Calculated properties

Crystal & Space group & Theory & Formation energy [eV per atom] \\
\hline
orthorhombic VW$_2$MoSi$_8$ & Cmmm, no. 65 & r²SCAN+SOC & -0.4 \\